According to r2SCAN+rVV10, CdAs4 in P41212 has a calculated band gap of 0.65 eV. At the GGA-PBEsol level, Al6Zn8Cu3Ca2 in R-3m shows a shear modulus of 56 GPa and a Young's modulus of 139 GPa.